Cs$_{2}$Zn$_{10}$P$_{3}$Br$_{13}$ in Pc, #7
functional: r²SCAN+rVV10
ρ: 4.29 g cm⁻³
formation energy ΔE$_{cp}$ relative to the most competing phases: 3 meV per atom
E$_{coh}$: 2.71 eV atom⁻¹

MgAs$_{2}$O$_{4}$ in P2$_{1}$/c, #14
functional: r²SCAN
conduction-band density of states effective mass: 3.52 m_e
smallest principal value of the conduction-band effective mass tensor: 0.68 m_e
heaviest principal electron mass: 27.49 m_e
energy of the next band above the CBM at the same k-point, relative to the CBM: 0.03 eV
m*$_{DOS}$,h: 8.90 m_e
smallest principal effective mass of holes: 2.42 m_e